DFT results

Au2Ga2S3Te [C2]; DFT (LDA); computed E_g 0.7 eV
alpha-CV2; DFT-r2SCAN; longest V–X distance (X = first-shell neighbor) 2.037 Å
vanadium monotelluride [#63], constrained to the VSe lattice; vdW-DF-cx; density of states within about 0.4 eV of the Fermi energy 0.779 states/eV per atom; highest spin magnetic moment among all atomic sites 1.523 μ_B
CaCo2MgSi2 [#164], at 6 GPa; DFT-r2SCAN; lattice parameter along the a axis 3.974 Å; c 6.646 Å; ρ 4.356 g cm⁻³; average nearest-neighbor distance 2.453 Å; minimum first-shell distance around Mg 2.476 Å; longest Mg–X distance (X = first-shell neighbor) 2.676 Å